{"formula": "AgCSO3F3", "sg": "R-3", "xc": "r2SCAN+rVV10", "average QTAIM atomic volume of Ag [Å^3]": 16.8, "average QTAIM atomic volume of C [Å^3]": 3.2, "average QTAIM atomic volume of S [Å^3]": 5.0, "average QTAIM atomic volume of O [Å^3]": 15.5, "average QTAIM atomic volume of F [Å^3]": 15.9}
{"formula": "monoclinic Ca2Mg3H10", "sg": "C2/m", "xc": "DFT-r2SCAN", "E_form [eV/atom]": -0.39}